Crystal, System, Method, Remark, Result
oxygen vacancy near the a-SiO2/a-InGaZnO4 interface (model 2), "1.2 Å into the amorphous InGaZnO4 from interface 1, total charge +2, reaction: H in the O vacancy + H on a nearby anion → the vacancy + H2", r²SCAN, one path at one site in one model; not checked against measurements, reverse barrier 0.17 eV
unpassivated β-Si3N4(0001), "reaction Hf(NMe2)4 → Hf(NMe2)3* + NMe2* (dissociative adsorption), 1.50 nm² cell", HSE06-D3(BJ)//r2SCAN+rVV10, r2SCAN+rVV10 missed its lab check on barriers; a higher saddle may lie on the way; other bonds change too; the saddle may be that of another motion, reverse barrier 0.57 eV
(2×1)-reconstructed Si(100) carrying one Br on every dimer atom, "etch step (*Si)2(*SiBr)SiBr + HBr(g) → (*Si)(*SiBr)SiBr2 + *SiH (HBr breaking the Si-Si back bond), 1.18 nm² cell", ωB97M-V//r2SCAN+rVV10, r2SCAN+rVV10 missed its lab check on barriers; a higher saddle may lie on the way; other bonds change too; the product probably lies well above its usual form, reverse barrier 1.11 eV
"silanol-terminated SiO2(101) in the α-cristobalite structure, αOH = 4.9 OH/nm² (single silanols only)", "reaction O-SiH2(NHtBu)* + NH3 → O-SiH2(NH2)* + tBuNH2 (co-reactant's ligand exchange; following O-H* + SiH2(NHtBu)2 → O-SiH2(NHtBu)* + tBuNH2; the grafted Si is bonded to one O of the surface), 1.63 nm² cell", HSE06-D3(BJ)//r2SCAN+rVV10, r2SCAN+rVV10 missed its lab check on barriers; a higher saddle may lie on the way; a lower path may exist; the by-product is still bonded, reverse barrier (from the adsorbed products) 0.25 eV
bare (001) surface of monoclinic HfO2, "etch step Cl2(g) → Cl (on 1 Hf and 1 O) + Cl (on 2 Hf) (Cl2 breaking its Cl-Cl bond), 1.06 nm² cell", r2SCAN+rVV10, "not checked against measurements; a barrierless path may exist; a higher saddle may lie on the way; the saddle covers only a later part of the step; the saddle covers only part of the step; the saddle may be that of another motion; the surface is metastable, as it has a lower form", reverse barrier 0.47 eV
"OH-terminated a-Al2O3, 7.2 OH/nm²", "etch step *Al + *OH + HCl(g) → *Al-Cl + H2O(g) (HCl turning OH into H2O), 1.11 nm² cell", rev-vdW-DF2//r2SCAN+rVV10, "not checked against measurements; a higher saddle may lie on the way; one patch of a glass that a learned potential made; the saddle covers only a later part of the step; the saddle covers only part of the step; the surface is metastable, as it has a lower form", reverse barrier (from the adsorbed products) 0.27 eV
otherwise H-passivated Si(001)-2×1 surface, "reaction BH3(g) → BH2* + H* (dissociative adsorption; BH2 goes to the Ge atom and H to the Si atom) at the two atoms of one dimer (bare Si and bare Ge), 2.36 nm² cell", ωB97M-V//r2SCAN+rVV10, r2SCAN+rVV10 missed its lab check on barriers; other bonds change too, reverse barrier 0.22 eV
non-defect Ga-O bond near the interface of a-InGa3Zn2O8 covered by a-HfO2, "1.6 Å into the amorphous InGa3Zn2O8 from interface 2, total charge 0, reaction: among the atoms of Ga-O + H2, a step that breaks Ga-O, In-O, In-O, Hf-O, Hf-H and H-H and forms In-H, O-Hf and O-H", r²SCAN, one path at one site in one model; a more direct path may be much lower; the products have a lower arrangement; not checked against measurements, reverse barrier 0.16 eV
Si dangling bond backed by two C and one N near the nitrided SiO2/4H-SiC(11-20) interface, "0.6 Å into the 4H-SiC from interface 2, total charge +1, reaction: Si-H → bare Si + H in a nearby bond", HSE, one path at one site in one model; the bonds that change differ from those named; an end point may not be fully relaxed; this method missed its lab check, reverse barrier 0.21 eV
N DB with three Ga back bonds near the Si3N4/Al0.25Ga0.75N interfaces on the polar faces, "0.9 Å into the Al0.25Ga0.75N from interface 2, the N face, (000-1), of Al0.25Ga0.75N against Si3N4, total charge 0, reaction: N• + H2 → N-H + H", LC-ωPBE, "one path at one site in one model; the released atom ends up bonded, not free; not checked against measurements", reverse barrier 1.21 eV
•N≡Ga3 center near the interface of Al2O3 on GaN(0001), "1.0 Å into the GaN from interface 2, the N face, (000-1), of GaN against Al2O3, total charge +1, reaction: among the atoms of N-H + H on an anion, a step that breaks N-H, O-H, Al-O, Al-O and Al-O and forms N-H, O-Al and O-H", HISS, "one path at one site in one model; a more direct path may be much lower; more than one step, with one saddle converged; not checked against measurements", reverse barrier 1.77 eV
a Ga dangling bond (backed by two As and one O) near the interface of Al2O3 on cation-terminated In0.5Ga0.5As(001), "0.5 Å into the In0.5Ga0.5As from interface 1, the upper cation-terminated (001) face of In0.5Ga0.5As against Al2O3, total charge 0, reaction: Ga-H → bare Ga + H in a nearby bond", HSE, one path at one site in one model; the bonds that change differ from those named; the products have a lower arrangement; not checked against measurements, reverse barrier 0.46 eV; reaction energy (final less initial state) 1.32 eV